W2Ni3Pt4 in C2/m
functional: RPBE
adsorption energy of H by RPBE: -0.55 eV

zirconium diselenide (ZrSe2) in Fd-3m, (100) facet
functional: RPBE
adsorption energy of H by RPBE: 0.31 eV